tetragonal Co$_{6}$VGe in P4/mmm, Si$_{Ge}$ center, 1/4 substitution | BEEF-vdW (remark: doubtful) | density of states N(E) averaged over approximately E$_{F}$ ± 0.4 eV 1.292 states/eV per atom | DOS spin polarization near E$_{F}$ -47.10 % | total spin magnetic moment of the cell 20.42 Bohr magnetons | maximum spin magnetic moment on a single atom 1.373 Bohr magnetons
tetragonal Mg$_{4}$RbSb$_{3}$ in P4/mmm | r2SCAN meta-GGA | lattice parameter a 4.714 Å | c 11.28 Å
BaScCuSe3 in Cmcm, Pb substituting for Cu, 25% Pb | r2SCAN meta-GGA | lattice parameter a 4.161 Å | b 14.22 Å | c 10.33 Å | average distance from the dopant site to its 4 nearest neighbors 2.810 Å | ΔV$_{atom}$/V$_{atom}$ 5.436 %
tetragonal AgTi$_{2}$ in I4/mmm | WC | density of states N(E) averaged over approximately E$_{F}$ ± 0.4 eV 0.834 states/eV per atom
cubic Zn$_{4}$MnZr in F$\bar{4}$3m | PBEsol+DMFT | largest local d moment surviving at long times in the paramagnet 2.145 Bohr magnetons | maximum short-time (τ = 0) d-shell moment 2.834 Bohr magnetons
GaVO4 in C2/m | HSE06 hybrid DFT | calculated E$_{gap}$ 3.90 eV
trigonal SbTe in P$\bar{3}$m1 | DFT (PBEsol) | calculated energy gap between occupied and unoccupied states 0.000 eV
defect chalcopyrite Ga$_{2}$ZnSe$_{4}$ in I$\bar{4}$, Bi$_{Zn}$ center, 1/5 substitution | BEEF-vdW (remark: doubtful: it includes the strain energy of another functional's geometry) | substitution energy 2.60 eV
hexagonal SnPd in P6$_{3}$/mmc, (10$\bar{1}$0) surface plane, 14.1 Å thick film | DFT-LDA | WF 4.46 eV
cubic GaNiRuMg in F$\bar{4}$3m, (1 1 0) surface plane, 4.2 Å thick film | MACE-MPA-0 (machine-learned potential) | surface energy γ 1.24 J/m^2
rhombohedral BiCuSeTe in R$\bar{3}$m, free-standing 2D crystal, 2 ML | r2SCAN+rVV10 | calculated lowest direct band-gap energy E$_{dir}$ 0.645 eV
tetragonal GaHf$_{4}$Si in I422 | r2SCAN meta-GGA | ΔE$_{f}$ -0.63 eV per atom
Pt$_{4}$Rh$_{4}$Ru, (100)-oriented slab, thickness: approx. 8 Å, indexing: ordered cell, substitution: Co for outermost Pt | r2SCAN meta-GGA | density of states N(E) averaged over approximately E$_{F}$ ± 0.2 eV 1.210 states/eV per atom | DOS spin polarization near E$_{F}$ 4.21 % | maximum spin magnetic moment on a single atom 2.307 Bohr magnetons
rhombohedral Y$_{8}$CGe$_{3}$Te$_{4}$ in R$\bar{3}$m, V$_{Te}^{×}$ center (site 1 of 2), calculated in a cell of 32 atoms | r2SCAN meta-GGA | average outward relaxation of the first-neighbor shell around the defect 0.224 Å | maximum host-atom displacement Δr$_{max}$ 0.225 Å
tetragonal CuRh$_{5}$ in P4/mmm, (1 0 1) surface plane, 7.8 Å thick film | r2SCAN meta-GGA | surface energy γ 2.44 J/m^2
Cu5Al4 in I4/mmm, Ni substituting for Cu (next to 4 Al and 8 Cu), 1 in 15 | SevenNet-l3i5 (machine-learned potential) | substitution energy -0.54 eV
rhombohedral Ir$_{3}$Ca$_{2}$Si in R$\bar{3}$m, Ir$_{Si}^{×}$ center, 24-atom cell, chemical potentials of the pure elements | HSE06 hybrid DFT (remark: doubtful: it includes the strain energy of another functional's geometry) | E$_{form}$ 1.33 eV
tetragonal AgPd$_{2}$Ca$_{3}$ in P4/mmm, (1 1 0) surface plane, 5.0 Å thick film | DFT (PBEsol) | surface energy γ 0.68 J/m^2
tetragonal RuHfPb$_{2}$O$_{6}$ in I4/m | TM | density of states N(E) averaged over approximately E$_{F}$ ± 0.2 eV 0.296 states/eV per atom | DOS spin polarization near E$_{F}$ -99.71 % | maximum spin magnetic moment on a single atom 1.362 Bohr magnetons
tetragonal Nb$_{2}$TiSb in P4$_{2}$/mmc | r2SCAN meta-GGA | lattice parameter a 5.253 Å | c 5.263 Å
rhombohedral BiAgTe$_{2}$ in R$\bar{3}$m, P$_{Te}$ center, 1/14 substitution | r2SCAN meta-GGA | substitution energy 1.11 eV
rhombohedral MnSrF$_{6}$ in R$\bar{3}$m, (11$\bar{2}$0) surface plane, 3.6 Å thick film | r2SCAN+rVV10 | surface energy γ 0.41 J/m^2
trigonal Ca$_{2}$BaBr$_{6}$ in P$\bar{3}$1m | DFT (PBEsol) | average volume per atom 35.6 Å^3/atom
layered RhLiO$_{2}$ | DFT-LDA | calculated largest eigenvalue gap in the neighborhood of the Fermi level 1.355 eV | calculated energy gap between occupied and unoccupied states 1.355 eV